Formula  Space group  Theory  Result
orthorhombic indium oxide fluoride (InOF)  No. 70  r²SCAN  In-site Vzz 11.5 ×10²¹ V/m²; indium electric field gradient (EFG) asymmetry parameter 0.80; unsigned quadrupole coupling constant (QCC) of In 214 MHz; highest pure quadrupole resonance frequency of indium 33.7 MHz; O-site Vzz -1.26 ×10²¹ V/m²; oxygen electric field gradient (EFG) asymmetry parameter 0.35
tetragonal Y5AgTe4  No. 87  r²SCAN+rVV10  Ag-site Vzz -9.10 ×10²¹ V/m²; silver electric field gradient (EFG) asymmetry parameter 0.00; Te-site Vzz -3.77 ×10²¹ V/m²; tellurium electric field gradient (EFG) asymmetry parameter 0.97